| Formula | Symmetry | Functional | Softest optical mode frequency at q = 0 (negative if unstable) [1/cm] |
|---|---|---|---|
| tetragonal Sr2Li2SiGe | No. 99 | MACE-MPA-0 (machine-learned potential) | 78.70 |